Calculated properties

* cubic Laves phase YbFe2 [Fd-3m]: DFT (r2SCAN) nearest-neighbour spacing d(Fe–Fe) 2.60 Å, minimum Yb–Fe interatomic distance 3.05 Å
* Co4Ni3 [P63/m]: DFT (r2SCAN) volume per atom 10.6 Å3/atom